- [Ru(CH4N2S)(H2O)5]³⁺(aq), octahedral, doublet, ligand bound by 1 S; ligand, in any protonation state: thiourea: B3LYP-D4/C-PCM with no outer waters largest harmonic vibrational wave number ν̃ 3789 cm-1
- Langmuir–Hinshelwood step H2O* + Cl* → HCl* + OH* on the Al-terminated (110) face of γ-TiAl: harmonic transition-state theory on rev-vdW-DF2 (remark: this method missed its lab check on barriers) log10 of the reverse reaction rate per site in s⁻¹ at unit coverages and 300 °C 10.5
- hydroxylated m-HfO2(-111) slab with 2.3 singly coordinated and 2.3 bridge-bonded OH groups per nm² of surface, Cl atom (in Cl3Zr; bonded to Zr, and to Hf of the surface; one of 2 alike) of reacted ZrCl4 (split into Cl3Zr (on Hf and O) and Cl (on Hf)), 0.76 nm⁻² coverage: HSE06 ΔSCF on r2SCAN+rVV10 geometries (remark: not checked against measurements; other products may be lower) Cl 2p3/2 core-level shift with respect to Zr-bound Cl in gaseous ZrCl4 -2.22 eV
- zincblende Si0.5Ge0.5, interstitial C atom (C_i), an ordered alloy, charge +1, C2v symmetry, local vibrational mode: the 2nd highest of 4, mainly a stretch of Ge-C: RPBE at r2SCAN's lattice vibrational wavenumber in the harmonic approximation using a cell with 64 sites and a single k point 682 cm-1